First-principles data

At the LDA (VWN) level, TiNbCN (110) (P4/mmm) (8.7 Å film) (remark: doubtful: it includes the strain energy of another functional's geometry) shows a surface energy per unit area of 1.76 J/m2. According to PBEsol, Li₃Bi (Immm) has a V/N of 18.3 Å3/atom. At the PBEsol level, silver on the cadmium site (Ag(Cd)) in CdZn₃SO₃ (Pm) (under +1.5% of biaxial strain in the (001) plane (on the ordered crystal's own axes), 1 in 4) shows a cell parameter a of 5.555 angstrom, a b lattice parameter of 3.516 angstrom, a cell length c of 6.127 angstrom, a doped-site bond distance d_avg, averaged over the 4 nearest neighbours of 2.330 angstrom and a ΔV/V (per-atom volumes) of 0.002 %. According to RPBE, Ge2TeS (P4/mmm) has a calculated VBM–CBM gap of 0.00 eV.